SOGGA gives a (110) slab of PtIr2Ti3 (space group P4/mmm, no. 123) (8.1 Å thick film) a DOS near EF (about ±0.2 eV) of 1.072 states/eV per atom. HSEsol gives LaNa2SbTe2S2 (space group P2/m, no. 10) a mean atomic volume of 28.4 A^3/atom. r2SCAN+D3(BJ) gives a sheet of Ge2PtSe2Te2 (space group C2/m) (2 layers) a cleaving energy of 0.37 J m-2. PBEsol predicts that a neutral vacant Rh site (Va_Rh) (site 1 of 2) in Al2Rh2FeMnTi2 (space group P-4m2, no. 115) (32 atoms per supercell) has a DOS near EF (about ±0.4 eV) of 0.874 states/eV per atom, a near-EF spin polarization of -42.38 %, a net μ_spin per cell of 4.118 μ_B and a largest on-site spin moment of 1.116 μ_B. r2SCAN gives a neutral vacant Si site (Va_Si) (site 2 of 9) in NiCo4WSi9 (space group R3m, no. 160) (45 atoms per supercell) a mean radial shift ⟨Δr⟩ of the defect's first neighbours (negative if inward) of -0.123 Å and a greatest distance moved by any host atom of 0.136 Å. rVV10 predicts that substitutional S on the Cl site (S_Cl) (2-fold site) in ICl (space group Cm, no. 8) (1 out of 16) (remark: doubtful: it relaxed to a cell whose proportions differ from the given one's by over 8%) has an energy of substitution of 1.27 eV. optB86b-vdW gives CaOF (space group C2/m, no. 12) (remark: doubtful: it includes the strain energy of another functional's geometry) a formation energy from the elements of -3.18 eV per atom. r2SCAN predicts that a (001) slab of Ga2Os (space group Fddd, no. 70) (4.3 Å thick film) has a surface formation energy of 1.88 J m-2. HISS gives the (110) surface of Cu2ZrS3 (space group C2/m) (10.9 Å film) a calculated band-gap energy of 2.08 eV. HSE06 predicts that AlIn2Sb3 (space group Cm, no. 8) has a DOS near EF (about ±0.2 eV) of 0.358 states/eV per atom. PBEsol+DMFT gives Ni2ZrSc (space group Fm-3m, no. 225) a largest persistent d-electron local moment in the paramagnet of 0.083 μ_B, an instantaneous d-shell moment (maximum over sites) of 1.034 μ_B and a mass enhancement factor of 1.164. r2SCAN+D3(BJ) gives a sheet of CaSb2O4 (space group C2/m, no. 12) (1L nanosheet) a nearest-neighbor distance averaged over all atoms of 2.008 Å, a distance between the outermost atomic planes of 6.142 Å, a cell length a of 4.089 Å and a length of lattice vector b of 5.972 Å. r2SCAN gives a (110) slab of Zn2AgZr (space group Fm-3m, no. 225) (11.3 Å thick film) a surface formation energy of 1.44 J m-2. HSE06 gives a neutral vacant Cu site (Va_Cu) in CuBaAs (space group P63/mmc, no. 194) (24-atom supercell, referenced to the pure elements) (remark: doubtful: it includes the strain energy of another functional's geometry) a defect formation enthalpy ΔHf of 0.90 eV. optB88-vdW gives substitutional O on the N site (O_N) (next to 3 Ca, 2 Hf and 1 Ta) in TaHfCa2N4 (space group P2/m, no. 10) (1 out of 16) a DOS near EF (about ±0.4 eV) of 0.222 states/eV per atom. HSE06 gives substitutional Ba on the Ca site (Ba_Ca) in In4Ni2MgCa (space group Amm2, no. 38) (1 out of 4) an energy of substitution of 0.58 eV. HSE06 predicts that La substituting for Zr (site 1 of 4) in Zr5Te6 (space group P-3m1) (1 in 15) has a DOS near EF (about ±0.4 eV) of 0.469 states/eV per atom. BEEF-vdW predicts that substitutional Nb on the Ca site (Nb_Ca) in Al2Ca2O5 (space group Ima2, no. 46) (1 out of 8) (remark: doubtful: it includes the strain energy of another functional's geometry) has an energy of substitution of 5.35 eV. HSE06 predicts that Al5P2As2Sb (space group Cm) has a closest atom–atom distance of 2.377 Å. optPBE-vdW predicts that IrBaGe (space group P213, no. 198) has a DOS near EF (about ±0.4 eV) of 0.635 states/eV per atom. r2SCAN predicts that a (10-10) slab of VAgK2Cl6 (space group P-3m1, no. 164) (11.9 Å thick film) has an electron affinity (EA) of 4.49 eV. HSE06+D3(BJ) gives substitutional C on the S site (C_S) in GeS2 (space group P42/nmc, no. 137) (1 out of 16) (remark: doubtful: it includes the strain energy of another functional's geometry) an energy of substitution of 4.99 eV. EV93 predicts that the (110) surface of TiAuCuIn (space group F-43m) (9.0 Å film) has a calculated band-gap energy of 0.00 eV. HISS gives O substituting for F (site 1 of 3) in SrMnF5 (space group C2/c) (1 in 20) (remark: not the ground state) a calculated largest spacing between adjacent energy levels near the Fermi level of 3.233 eV, a calculated gap between the highest occupied and lowest unoccupied levels of 3.233 eV, a net μ_spin per cell of 15 μ_B and a largest on-site spin moment of 3.457 μ_B. r2SCAN gives a (100) slab of SrTeF6 (space group C2/m, no. 12) (13.4 Å thick film) a calculated lowest direct bandgap of 4.880 eV. r2SCAN gives substitutional In on the Si site (In_Si) in Ni4Hf3Ge2Si2 (space group C2/m, no. 12) (1 out of 6) a cell length a of 7.514 Å, a length of lattice vector b of 12.80 Å, a unit-cell parameter c of 3.881 Å, a mean dopant–neighbour distance over the 6 closest atoms of 2.523 Å and a relative change in mean atomic volume of 2.191 %. rVV10 predicts that a sheet of HfSe3 (space group P21/m, no. 11) (3-layer slab) has an E_vac − E_VBM of 5.39 eV. PBEsol predicts that Li2TeF6 (space group P312, no. 149) has a conduction-band effective mass of 1.54 m_e. r2SCAN+rVV10+SOC predicts that Ge substituting for Si in Sc2AlSi2 (space group C2/m) (1 in 12) has a DOS near EF (about ±0.4 eV) of 0.442 states/eV per atom. rVV10 predicts that Ta3TeSe5 (space group Cm, no. 8) has a mean atomic volume of 23.7 A^3/atom. r2SCAN gives a (100) slab of Zn3AuCa (space group I4mm, no. 107) (8.1 Å thick film) a DOS near EF (about ±0.2 eV) of 0.442 states/eV per atom. HSE06 gives neutral antisite Ga on the Pt sublattice (Ga_Pt) (4-fold site) in Ga4Pt3IrSr2 (space group P-4m2, no. 115) (30-atom supercell, referenced to the pure elements) (remark: doubtful: it includes the strain energy of another functional's geometry) a defect formation enthalpy ΔHf of 1.96 eV.